With r2SCAN+rVV10, we obtain for Pnma BaCl2(100) on Pm-3m BaSnO3(100) a work of interfacial separation of 0.819 J m⁻², a minimum atom–atom distance between film and substrate of 2.55 angstrom and an interfacial dipole of 1.70 eV.
Calculations on monolayer WTe2 stacked on monolayer W0.5Mo0.5S2 with r2SCAN+rVV10 with HSE06 band edges yield a barrier height for electrons going from W0.5Mo0.5S2 to WTe2 of 0.367 eV.
Calculations on the (100) surface of Cu2GeTe3 (Imm2) with r2SCAN+rVV10 yield a surface energy γ of 0.50 J m⁻².
With r2SCAN+rVV10, we obtain for Cmcm CaAg(010) on Pnma SrCO3(001) a minimum atom–atom distance between film and substrate of 2.32 angstrom and an interfacial dipole of 2.66 eV.
With r2SCAN, we obtain for Tc3Ru in contact with HfO2 (remark: a learned potential made the glass; this method failed a lab check: effective work function on HfO₂) an effective gate work function φ_m,eff of 4.17 eV.
Calculations on the fcc Rh(100)/cubic YSb(100) interface with r2SCAN+rVV10 yield a work of interfacial separation of 3.16 J m⁻², a minimum atom–atom distance between film and substrate of 2.56 angstrom and a contact potential difference V_CPD of 1.08 eV.
Calculations on orthorhombic GaO2H(100) with a tetragonal MgF2(100) overlayer with r2SCAN+rVV10 with HSE06 band edges yield a barrier height for holes going from MgF2 to GaO2H of -2.48 eV and a barrier height for electrons going from GaO2H to MgF2 of 1.63 eV.
With r2SCAN+rVV10 with HSE06 band edges, we obtain for orthorhombic Ta3N5(001) with a rhombohedral RbLuS2(0001) overlayer a barrier height for holes going from RbLuS2 to Ta3N5 of 1.95 eV and a barrier height for electrons going from Ta3N5 to RbLuS2 of 2.95 eV.
Calculations on cubic Ca(110) deposited on cubic ZnSe(110) with r2SCAN+rVV10 with HSE06 band edges (remark: this method failed a lab check: a barrier's change between two metals on one substrate) yield an n-SBH of 0.452 eV and a p-SBH of 1.89 eV.
With a dielectric-dependent hybrid+SOC, we obtain for CaHfO3/Na0.5Ag0.5TaO3 on KTaO3(001) (remark: this method failed a lab check: barrier for electrons) a barrier height for electrons going from CaHfO3 to Na0.5Ag0.5TaO3 of -2.39 eV.
With r2SCAN+rVV10 with HSE06 band edges, we obtain for monolayer SnS stacked on monolayer WSTe (remark: this method failed a lab check: barrier for holes) a barrier height for holes going from WSTe to SnS of 0.415 eV.
With r2SCAN+rVV10 with HSE06 band edges, we obtain for orthorhombic ZrGe2(010) deposited on cubic InAs(100) (remark: this method failed a lab check: a barrier's change between two metals on one substrate) an n-SBH of -0.0969 eV and a p-SBH of 0.388 eV.
With a dielectric-dependent hybrid+SOC, we obtain for CaHfO3/BaSn0.75Ti0.25O3 on KNbO3(001) (remark: this method failed a lab check: barrier for electrons) a barrier height for electrons going from CaHfO3 to BaSn0.75Ti0.25O3 of -2.03 eV.
Calculations on the hexagonal WC(10-10)/cubic GaN(100) interface with r2SCAN+rVV10 (remark: this method failed a lab check: work of separation) yield a work of interfacial separation of 4.11 J m⁻².
Calculations on Sc2NiAl8 (P4/mmm) with r2SCAN yield a modulus of rigidity (G) of 78 GPa and a Young's modulus E of 186 GPa.
Calculations on cubic NiAl(110) deposited on fergusonite GdNbO4(010) with r2SCAN+rVV10 with HSE06 band edges (remark: this method failed a lab check: a barrier's change between two metals on one substrate; 4f levels left out) yield an n-SBH of 0.561 eV and a p-SBH of 4.63 eV.
Calculations on SrMgAg2 (Pnma) with r2SCAN yield a V/N of 25.5 Å³/atom.
Calculations on cubic InP(110) with a cubic Th3P4(110) overlayer with r2SCAN+rVV10 with HSE06 band edges yield a barrier height for holes going from Th3P4 to InP of 0.329 eV and a barrier height for electrons going from InP to Th3P4 of -0.506 eV.
With r2SCAN+rVV10 with HSE06 band edges, we obtain for Ibam SiSe2(010) on R-3m RbDyO2(0001) (remark: 4f levels left out) a barrier height for holes going from SiSe2 to RbDyO2 of -1.80 eV and a barrier height for electrons going from RbDyO2 to SiSe2 of -4.18 eV.
With HSE06+SOC, we obtain for the GaP0.0625As0.9375–AlP0.125As0.875 heterointerface, (001) orientation, at the in-plane lattice constant of GaAs a barrier height for electrons going from GaP0.0625As0.9375 to AlP0.125As0.875 of 0.00327 eV, a barrier height for holes going from GaP0.0625As0.9375 to AlP0.125As0.875 of 0.616 eV, a calculated energy gap of GaP0.0625As0.9375 of 1.35 eV and a calculated energy gap of AlP0.125As0.875 of 1.97 eV.
With r2SCAN+rVV10, we obtain for P63mc BeO(10-10) on Cmce P(010) a work of interfacial separation of 0.429 J m⁻², a minimum atom–atom distance between film and substrate of 2.98 angstrom and an interfacial dipole of -0.304 eV.
With r2SCAN+rVV10, we obtain for the tetragonal AlGaAs2(100) [zincblende (110)]/perovskite LaRhO3(001) interface a work of interfacial separation of 2.58 J m⁻², a minimum atom–atom distance between film and substrate of 1.80 angstrom and an interfacial dipole of 0.963 eV.
With r2SCAN+rVV10 with HSE06 band edges, we obtain for zircon-type HfSiO4(100) with a trigonal Sm2O2S(0001) overlayer (remark: 4f levels left out) a barrier height for holes going from Sm2O2S to HfSiO4 of 1.92 eV and a barrier height for electrons going from HfSiO4 to Sm2O2S of -1.44 eV.
Calculations on the tetragonal TiAl(101)/ferroelectric orthorhombic ZrO2(210) interface with r2SCAN+rVV10 (remark: this method failed a lab check: work of separation) yield a work of interfacial separation of 1.84 J m⁻².
With r2SCAN+rVV10, we obtain for Fd-3m Si(111) on R-3 MgTiO3(0001) a minimum atom–atom distance between film and substrate of 1.65 angstrom.
Calculations on the β-AlGaO3–β-Ga1.25Al0.75O3 heterointerface, (010) orientation, at the in-plane lattice constant of β-Ga1.25Al0.75O3 with a dielectric-dependent hybrid+SOC yield a barrier height for electrons going from β-AlGaO3 to β-Ga1.25Al0.75O3 of -0.334 eV, a calculated energy gap of β-AlGaO3 of 6.34 eV and a calculated energy gap of β-Ga1.25Al0.75O3 of 5.97 eV.
With r2SCAN+rVV10, we obtain for the cubic LiCl(100)/cubic Si(100) interface a work of interfacial separation of 0.299 J m⁻², a minimum atom–atom distance between film and substrate of 2.32 angstrom and an interfacial dipole of -1.14 eV.
With r2SCAN+rVV10, we obtain for the orthorhombic Cu3Sn(001)/β-ThCl4(101) interface (remark: this method failed a lab check: work of separation) a work of interfacial separation of 0.384 J m⁻².
Calculations on the Ga0.875In0.125N–Al0.6875In0.3125N heterointerface, (10−10) orientation, at the in-plane lattice constant of GaN with HSE06+SOC (remark: this method failed a lab check: barrier for holes) yield a barrier height for holes going from Ga0.875In0.125N to Al0.6875In0.3125N of 0.111 eV.
With r2SCAN+rVV10, we obtain for the rhombohedral Sb(0001)/monoclinic Bi2O3(010) interface (remark: this method failed a lab check: work of separation) a work of interfacial separation of 0.313 J m⁻².
With HSE06+SOC, we obtain for the Ga0.5In0.5P–In0.3125Al0.25Ga0.4375P heterointerface, (001) orientation, at the in-plane lattice constant of GaAs a barrier height for electrons going from Ga0.5In0.5P to In0.3125Al0.25Ga0.4375P of 0.0331 eV, a barrier height for holes going from Ga0.5In0.5P to In0.3125Al0.25Ga0.4375P of 0.0708 eV, a calculated energy gap of Ga0.5In0.5P of 1.94 eV and a calculated energy gap of In0.3125Al0.25Ga0.4375P of 2.04 eV.
Calculations on the cubic ScPt(110)/half-Heusler YPtSb(110) interface with r2SCAN+rVV10 (remark: this method failed a lab check: work of separation) yield a work of interfacial separation of 2.31 J m⁻².